With r2SCAN, we obtain for rhombohedral BiSc₂Se in R3̄m, #166 a calculated band gap of 0.00 eV.
Calculations on the tetragonal Be₂Fe₃Si₃ (110) surface in P4/mmm, #123 (no spin) with PBEsol yield a work function of 4.89 eV.
Calculations on 2H-silicon carbide in P6₃mc, #186 with r²SCANh yield a magnetic moment of 0.00 μB per atom.
Calculations on the orthorhombic Ti₃O₄F (111) surface in Cmcm, #63 with PBEsol yield a surface energy of 0.59 J/m².
With r2SCAN, we obtain for TiN2 in I4/mmm a bulk modulus of 157 GPa.
With r2SCAN, we obtain for the orthorhombic TaDyN₂ (011) surface in Pnma, #62 a work function of 2.45 eV.
Calculations on orthorhombic NiCa₂ in Pnma, #62 with r2SCAN yield a root-mean-square Fermi velocity of 3.45 10⁵ m/s, a plasma frequency along a of 2.81 eV, a plasma frequency along b of 2.51 eV and a plasma frequency along c of 2.70 eV.
With r2SCAN, we obtain for cubic Y₆CaO₆N₂ in Fm3̄m, #225 a calculated band gap of 0.00 eV.